Simulation summary

the reaction CH2C(O)O* + O* → CHC(O)O* + OH* on Pt(111) by rev-vdW-DF2 (remark: this method missed its lab check) => activation barrier from the separately adsorbed reactants 1.29 eV
TiF4* + H* → TiF3* + HF* over Si/Ti-terminated C54-TiSi2(131), axes labelled so that a < b < c by optB88-vdW//rev-vdW-DF2 (remark: the same calculation in rev-vdW-DF2 missed its lab check; the saddle is only one stage's, and another may be higher; DFT didn't follow the whole path) => activation barrier from the separately adsorbed reactants 1.25 eV
surface reaction CH2CHCH(ads) + O(ads) → CHCHCH(ads) + OH(ads) on Rh(100) by optB88-vdW//rev-vdW-DF2 (remark: the same calculation in rev-vdW-DF2 missed its lab check; a lower path, on which other bonds change too, may exist) => activation barrier from the separately adsorbed reactants 1.33 eV
reaction MoOCl4* + B* → MoOCl3* + BCl* on Mo(321) precovered with 16.2 B per nm², supercell area of 1.11 nm² by RPBE//rev-vdW-DF2 (remark: it may split as it lands; the surface itself rearranges; the search may have missed a lower arrangement of the layer) => activation barrier from the separately adsorbed reactants 1.32 eV
reaction SiH4* + F* → SiH3* + HF* on Si-terminated PtSi(011) (axes b < a < c) precovered with 5.1 F per nm², supercell area of 1.58 nm² by r2SCAN+rVV10//rev-vdW-DF2 (remark: the same calculation in rev-vdW-DF2 missed its lab check on clean surfaces' barriers; it may split as it lands; the surface itself rearranges; the barrier may be too high, as the path starts above the reactants' lowest state) => activation barrier from the separately adsorbed reactants 2.07 eV
reaction Hf(NH)Br4* + H* → Hf(NH)Br3* + HBr* on the Hf/N-terminated HfN(100) surface by optB88-vdW//rev-vdW-DF2 (remark: the same calculation in rev-vdW-DF2 missed its lab check; a much lower path may exist; the path's real top is probably higher; only an estimate, as no saddle converged; a reactant or product has no intact minimum) => activation barrier from the separately adsorbed reactants 2.43 eV
surface step Al(CH3)2Cl* + CuCl* → Al(CH3)2Cl2* + Cu* on the Al/Cu-terminated (101) surface of θ-CuAl2 by rev-vdW-DF2 (remark: this method missed its lab check; the surface itself rearranges; the path's real top is probably higher; only an estimate, as no saddle converged) => activation barrier from the separately adsorbed reactants 0.45 eV
reaction N2H4* + Cl* → NH2NH* + HCl* on Ru(0001) precovered with 5.9 Cl per nm², supercell area of 1.02 nm² by r2SCAN+rVV10//rev-vdW-DF2 (remark: the same calculation in rev-vdW-DF2 missed its lab check on clean surfaces' barriers) => activation barrier from the separately adsorbed reactants 1.93 eV, reverse activation barrier from the separately adsorbed products 0.88 eV
reaction of adsorbed AlH3Cl with adsorbed ZrCl3 to adsorbed ZrHCl3 and adsorbed AlH2Cl on Al-terminated D0₂₃-ZrAl3(110) by r2SCAN+rVV10//rev-vdW-DF2 (remark: the same calculation in rev-vdW-DF2 missed its lab check) => activation barrier from the separately adsorbed reactants 0.06 eV
the reaction Ti(N(CH3)2)2Cl2* + H* → Ti(N(CH3)2)Cl2* + HN(CH3)2* on Si/Ti-terminated Ti5Si3(0001) by rev-vdW-DF2 (remark: this method missed its lab check; the program warned about an electronic state; the barrier may be far too high, as the path may not begin at the reactant's lowest pose) => activation barrier from the separately adsorbed reactants 2.04 eV
surface step MoCl5* + SiI3* → MoCl4* + SiClI3* on the silicon-terminated (110) face of Mo5Si3 by optB88-vdW//rev-vdW-DF2 (remark: the same calculation in rev-vdW-DF2 missed its lab check; the saddle has no imaginary mode on a rigid slab; further bonds break past the saddle) => activation barrier from the separately adsorbed reactants 0.91 eV
Si3H8* + I* → SiH3SiH2SiH2* + HI* on Si-terminated Mo3Si(110) with an I precoverage of 5.9 per nm², supercell area of 1.35 nm² by RPBE//rev-vdW-DF2 (remark: it may split as it lands; the layer rearranges into a higher form than its reference, and a lower one may exist) => activation barrier from the separately adsorbed reactants 2.65 eV
surface reaction CH3CH(ads) + O(ads) → CH2CH(ads) + OH(ads) on Ir(100) by RPBE//rev-vdW-DF2 => activation barrier from the separately adsorbed reactants 0.94 eV
the reaction WF6* + Al* → WF5* + AlF* on W(110) by RPBE//rev-vdW-DF2 (remark: an adsorbed state has a lower form, perhaps behind a barrier; the saddle is only one stage's, and another may be higher; DFT didn't follow the whole path) => activation barrier from the separately adsorbed reactants 0.15 eV
surface reaction AlH(CH3)2Cl* + RuCl3* ⟶ Ru(CH3)Cl3* + AlH(CH3)Cl* on the Al/Ru-terminated RuAl(110) slab by optB88-vdW//rev-vdW-DF2 (remark: the same calculation in rev-vdW-DF2 missed its lab check; only an estimate, as no saddle converged) => activation barrier from the separately adsorbed reactants 0.35 eV
reaction Cu(Cp)* + O* → Cu(cyclo[CCHCHCHCH])* + OH* on Cu(111) by rev-vdW-DF2 (remark: this method missed its lab check) => activation barrier from the separately adsorbed reactants 1.03 eV
TaCl5* + H* → TaCl4* + HCl* on Si-terminated TaSi2(10-12) with a H precoverage of 13.8 per nm², supercell area of 1.53 nm² by rev-vdW-DF2 (remark: this method missed its lab check on clean surfaces' barriers; the surface itself rearranges; the layer rearranges into a higher form than its reference, and a lower one may exist; the barrier may be too low, as DFT didn't follow the whole path; DFT didn't follow the whole path) => activation barrier from the separately adsorbed reactants 1.84 eV
surface step Al(CH3)3* + Ti(CH3)Cl3* → Al(CH3)3Cl* + Ti(CH3)Cl2* on the aluminum-terminated (110) face of Al3Ti by RPBE//rev-vdW-DF2 (remark: the program warned about an electronic state; only an estimate, as no saddle converged; further bonds break past the saddle) => activation barrier from the separately adsorbed reactants 1.39 eV
Hf(CH3O)* + H* → Hf* + CH3OH* on Si-terminated HfSi(210) (axes b < c < a) by optB88-vdW//rev-vdW-DF2 (remark: the same calculation in rev-vdW-DF2 missed its lab check; the saddle is only one stage's, and another may be higher; the barrier may be too low, as DFT didn't follow the whole path; DFT didn't follow the whole path) => activation barrier from the separately adsorbed reactants 2.39 eV
the reaction Si2H6* + Br* → SiH3SiH2* + HBr* on Si-terminated NbSi2(10-12) precovered with 6.5 Br per nm², 1.53 nm² cell by RPBE//rev-vdW-DF2 (remark: the surface itself rearranges; an adsorbed state may be short-lived; the barrier may be too high, as the path starts above the reactants' lowest state; the layer rearranges into a higher form than its reference, and a lower one may exist) => activation barrier from the separately adsorbed reactants 2.65 eV
Ni(acac)2(a) + O(a) = Ni(acac)(a) + CH3C(O)2CHC(CH3)O(a) on Ni(111), acac: acetylacetonate by r2SCAN+rVV10//rev-vdW-DF2 (remark: the same calculation in rev-vdW-DF2 missed its lab check; its magnetic state may differ from rev-vdW-DF2's) => activation barrier from the separately adsorbed reactants 1.40 eV
reaction SiCH3* + H* → CH4* + Si* on Ni/Si-terminated NiSi(010) (axes b < a < c) by r2SCAN+rVV10//rev-vdW-DF2 (remark: the same calculation in rev-vdW-DF2 missed its lab check) => activation barrier from the separately adsorbed reactants 2.14 eV
step ZrCl4* + SiCl3* → ZrCl3* + SiCl4* on the Si-terminated (021) facet of ZrSi2 (axes c < a < b) by RPBE//rev-vdW-DF2 (remark: close to its periodic image, so may depend on the cell's size; a lower path, on which other bonds change too, may exist; further bonds break past the saddle) => activation barrier from the separately adsorbed reactants 1.72 eV
reaction Si3H8* + Cl* → SiH3SiH2SiH2* + HCl* on Ru/Si-terminated CsCl-type RuSi(110) precovered with 7.2 Cl per nm², supercell area of 0.97 nm² by rev-vdW-DF2 (remark: this method missed its lab check on clean surfaces' barriers; the surface itself rearranges; the layer rearranges into a higher form than its reference, and a lower one may exist; it may split as it lands; the barrier may be too high, as the path starts above the reactants' lowest state; the barrier may be too low, as DFT didn't follow the whole path) => activation barrier from the separately adsorbed reactants 2.54 eV